Crystal  Symmetry  Functional  Mean density of states in a window of roughly ±0.2 eV centred on E_F [states/eV per atom]
Cd3SeTe2  Immm  LDA  0.397